First-principles data

NiCo₂La₄ (space group I4̄2d, no. 122)
functional: r2SCAN meta-GGA
unscreened plasma frequency: 1.58 eV
√⟨v_F²⟩: 2.57 ×10⁵ m/s
bulk resistivity × electron mean free path: 62.1 ×10⁻¹⁶ Ω m²
minimum unscreened plasma frequency: 1.35 eV
highest plasma frequency ωp in any direction: 1.68 eV
ρ0λ along the best axis: 58.5 ×10⁻¹⁶ Ω m²

Sc₈CTe₄Se₃ (space group R3̄m, no. 166)
functional: r2SCAN meta-GGA
density of states at the Fermi energy: 0.40 per eV per atom

CrLi₄SbO₆ (space group C2, no. 5)
functional: r2SCAN+U shifted to the HSE06 gap
threshold energy for direct absorption of 1 per micrometer: 5.30 eV
calculated absorption edge offset above Eg: 0.36 eV
threshold energy for direct absorption of 10 per micrometer: 5.58 eV
α_dir(589 nm): 0.00 per μm
ideal solar cell efficiency η (thickness L = 0.5 μm, direct absorption): 0.0 %

β-magnesium pyrovanadate
functional: r2SCAN meta-GGA
elastic constant C11: 170 GPa
elastic constant C12: 69.5 GPa
elastic constant C13: 68.3 GPa
elastic constant C22: 151 GPa
elastic constant C23: 42.1 GPa
elastic constant C33: 136 GPa

SmMnSe₂O₆Cl (space group P1̄, no. 2)
functional: r2SCAN+U
electron effective mass at 8° from the a axis: 2.1 mₑ
effective mass of electrons at an angle of 16° to [11̄1̄]: 4.4 mₑ
effective mass of electrons at an angle of 18° to [011̄]: 11 mₑ

SnNb (space group Cmcm, no. 63)
functional: r2SCAN meta-GGA
interband ε2 at 0.5 eV: 51
interband ε2 at 0.75 eV: 35
interband ε2 at 1 eV: 33
interband ε2 at 1.25 eV: 27
interband ε2 at 1.5 eV: 26
interband ε2 at 2 eV: 23

Sn₃AsSCl (space group P2₁/m, no. 11)
functional: r2SCAN+rVV10
absolute value of eQV_zz/h at the sulfur nucleus: 4.82 MHz
highest pure quadrupole resonance frequency of sulfur: 2.71 MHz
electric field gradient (EFG) Vzz at chlorine nuclei: -4.13 ×10²¹ V/m²
EFG asymmetry (Cl): 0.15
absolute value of eQV_zz/h at the chlorine nucleus: 8.15 MHz
highest pure quadrupole resonance frequency of chlorine: 4.09 MHz

Zr₃IBr₇ (space group P3m1, no. 156)
functional: r2SCAN+rVV10
mean Bader atomic volume of zirconium: 15.2 Å³
mean Bader atomic volume of iodine: 38.6 Å³
mean Bader atomic volume of bromine: 35.0 Å³

Sn₂PdY (space group P4/nmm, no. 129)
functional: r2SCAN meta-GGA
Y 4d projected DOS at the Fermi level (states/eV per Y atom): 0.60
Pd 4d projected DOS at the Fermi level (states/eV per Pd atom): 0.28
Sn 5s projected DOS at the Fermi level (states/eV per Sn atom): 0.044
Sn 5p projected DOS at the Fermi level (states/eV per Sn atom): 0.39

AgTl₂BrCl₂ (space group Cmcm, no. 63)
functional: r2SCAN+rVV10
volume: 31 Å³/atom

SrMo₃B₄O₁₂ (space group P1, no. 1)
functional: r2SCAN+U
splitting between the top valence band and the next same-spin band: 0.04 eV

IrRhTiSc (space group F4̄3m, no. 216), Ir-193 Mossbauer data
functional: r2SCAN meta-GGA
Ir isomer shift relative to Ir metal: 1.77 mm/s
electric quadrupole splitting at the iridium nucleus: 0.00 mm/s

CuRh₂Si (space group P4/mmm, no. 123)
functional: r2SCAN meta-GGA
electric field gradient (EFG) Vzz at rhodium nuclei: 0.18 ×10²¹ V/m²
EFG asymmetry (Rh): 0.00
electric field gradient (EFG) Vzz at copper nuclei: 2.37 ×10²¹ V/m²
EFG asymmetry (Cu): 0.00
absolute value of eQV_zz/h at the copper nucleus: 12.6 MHz
highest pure quadrupole resonance frequency of copper: 6.29 MHz

Sc5RuGa2 (space group Pbam)
functional: r2SCAN meta-GGA
unscreened Drude ħω_p: 2.32 eV
unscreened plasma energy (minimum over polarisation directions): 2.18 eV
lowest plasmon energy: 13.76 eV
Q_LSP (−ε′/ε″) at 633 nm: 0.08
solar absorptance at zero transmittance: 44 %
luminous transmittance of a 10 nm thick film: 28 %

C₂H₃InO₅ (space group I4̄2d, no. 122)
functional: r2SCAN+rVV10
me* (∥ ab): 5.0 mₑ
me*[001]: 2.2 mₑ

In₅Pt₃Ca₂ (space group Cmc2₁, no. 36)
functional: r2SCAN meta-GGA
DOS at EF with SOC: 0.46 per eV per atom

LaP₅ (lanthanum pentaphosphide) (space group P2₁/m, no. 11)
functional: r2SCAN meta-GGA
electric field gradient (EFG) Vzz at lanthanum nuclei: 9.34 ×10²¹ V/m²
EFG asymmetry (La): 0.16
absolute value of eQV_zz/h at the lanthanum nucleus: 46.5 MHz
highest pure quadrupole resonance frequency of lanthanum: 9.95 MHz

Tl2MnCr2Te6 (space group C2/m)
functional: r2SCAN+rVV10
total magnetic moment per atom: 0.8 μB per atom

BaRhZn3 (space group C2/m)
functional: r2SCAN meta-GGA
mean Bader atomic volume of barium: 28.9 Å³
mean Bader atomic volume of rhodium: 22.9 Å³
mean Bader atomic volume of zinc: 19.1 Å³

AuPdNi₄ (space group F4̄3m, no. 216)
functional: r2SCAN meta-GGA
total magnetic moment per atom: 0.4 μB per atom

TaNiSe5 (space group Cmcm)
functional: r2SCAN+rVV10
volume: 21 Å³/atom

ordered Cs₁.₅K₀.₅O₃ (space group R3̄c, no. 167)
functional: r2SCAN meta-GGA
mean Bader atomic volume of cesium: 33.8 Å³
mean Bader atomic volume of potassium: 20.3 Å³
mean Bader atomic volume of oxygen: 16.1 Å³

Co₆Nb₃Ta₄ (space group R3̄m, no. 166)
functional: r2SCAN meta-GGA
dNN(Co–Co): 2.42 Å
shortest Nb–Co bond length: 2.55 Å
dNN(Ta–Ta): 2.64 Å
shortest Ta–Co bond length: 2.66 Å
shortest Ta–Nb bond length: 2.75 Å

Ba₇SnB₆O₁₈ (space group R3̄, no. 148)
functional: r2SCAN meta-GGA
mh (∥ ab): 14 mₑ
mh* along c: 18 mₑ

AuZr₄GeC₂ (space group P6̄m2, no. 187)
functional: r2SCAN meta-GGA
CIE L*: 75
a* (CIELAB colour): -6
b*: 2
CIE 1976 a,b chroma: 6

CuRhCa₂ (space group Amm2, no. 38)
functional: r2SCAN meta-GGA
mean Bader atomic volume of calcium: 15.3 Å³
mean Bader atomic volume of rhodium: 34.0 Å³
mean Bader atomic volume of copper: 26.4 Å³

C₃₂H₂₄N₆O₂ (space group P1̄, no. 2)
functional: r2SCAN+rVV10
energy above the ground-state hull: 227 meV atom⁻¹
crystal binding energy relative to isolated atoms: 5.29 eV per atom
mass per unit volume: 1.47 g/cm^3

HgBaCs₂Sb₂ (space group Pmc2₁, no. 26)
functional: r2SCAN+rVV10
energy above the ground-state hull: 26 meV atom⁻¹
crystal binding energy relative to isolated atoms: 2.44 eV per atom
mass per unit volume: 5.79 g/cm^3
formation energy with SOC: -0.767 eV per atom

GdPuH2I4 (space group P-6m2)
functional: r2SCAN+rVV10
volume: 27 Å³/atom

NiFe₁₅ (space group Pm3̄m, no. 221)
functional: r2SCAN meta-GGA
reflectivity at 450 nm: 50 %
reflectivity at 550 nm: 54 %
reflectivity at 633 nm: 55 %
reflectivity at 650 nm: 55 %

C8H3BrO4Zn (space group P21/c)
functional: r2SCAN+rVV10
elastic constant C11: 26.9 GPa
elastic constant C12: 15.2 GPa
elastic constant C13: 11.1 GPa
elastic constant C22: 30.2 GPa
elastic constant C23: 9.2 GPa
elastic constant C33: 18.4 GPa

Ir₅NbTi₄ (space group P4/mmm, no. 123)
functional: r2SCAN meta-GGA
DOS at EF with SOC: 0.70 per eV per atom
atomisation energy per atom including spin-orbit effects: 6.56 eV per atom